{"compound": "clean (10-10)-oriented GaN surface", "system": "reaction Mg(C5H5)2(g) → MgC5H5* + C5H5* (dissociative adsorption; MgC5H5 goes to the N atom and C5H5 to the Ga atom) at two top atoms that surface each other across a trough (bare Ga and bare N), 1.32 nm² cell", "method": "transition-state theory on r²SCAN+rVV10", "remark": "this method missed its lab check on barriers; a higher saddle may lie on the way; a lower path may exist; crowded by its periodic images; the saddle covers only a later part of the step", "log10[k(700 °C)/s⁻¹], starting from the first state of the path": 10.8, "log10[k(900 °C)/s⁻¹], starting from the first state of the path": 11.2, "log10[k(1100 °C)/s⁻¹], starting from the first state of the path": 11.4}
{"compound": "α-cristobalite SiO₂(101) terminated by 4.9 non-geminal single silanol groups per nm²", "system": "reaction La-O-H* + Hf(NMe2)4 → La-O-Hf(NMe2)3* + HNMe2 (next cycle's ligand exchange; following O-H* + LaCp3 → O-La(C5H5)2* + CpH and then O-La(C5H5)2* + H2O → O-La(C5H5)(OH)* + CpH and then O-La(C5H5)(OH)* + H2O → O-La(OH)2* + CpH; the grafted La is bonded to two O and two OH of the surface), 1.63 nm² cell", "method": "transition-state theory on RPBE//r²SCAN+rVV10", "remark": "r2SCAN+rVV10 missed its lab check on barriers; a barrierless path may exist; a lower path may exist; other bonds change too", "log10 of the surface reaction rate constant in s⁻¹, starting from the adsorbed state, at 100 °C": 6.7, "log10 of the surface reaction rate constant in s⁻¹, starting from the adsorbed state, at 200 °C": 8.0, "log10 of the surface reaction rate constant in s⁻¹, starting from the adsorbed state, at 300 °C": 8.8, "log10 of the surface reaction rate constant in s⁻¹, starting from the adsorbed state, at 400 °C": 9.4}
{"compound": "Si(100)-(2×1), with one H on each dimer atom", "system": "reaction Si-H* + SiHCl3 → Si-SiHCl2* + HCl (ligand exchange on a hydrogen-ended surface), 1.18 nm² cell", "method": "transition-state theory on rev-vdW-DF2//r²SCAN+rVV10", "remark": "not checked against measurements", "log10 of the surface reaction rate constant in s⁻¹, starting from the adsorbed state, at 300 °C": -2.6, "log10 of the surface reaction rate constant in s⁻¹, starting from the adsorbed state, at 400 °C": -0.3}
{"compound": "clean (110)-oriented InAs surface", "system": "reaction Be (adatom) + In (top layer) → Be (top layer) + In (adatom) (an adatom's exchange into the top layer), 1.57 nm² cell", "method": "transition-state theory on RPBE//r²SCAN+rVV10", "remark": "not checked against measurements", "log10 of the rate constant in s⁻¹ at 400 °C": 11.4, "log10 of the rate constant in s⁻¹ at 550 °C": 11.7, "log10 of the rate constant in s⁻¹ at 700 °C": 11.8}